* GaIn₄BAs₆ (Cm, No. 8): r2SCAN formation energy per atom -0.19 eV atom⁻¹
* SnHfSi₂O₈ (P2/m, No. 10): N12 formation energy per atom -2.52 eV atom⁻¹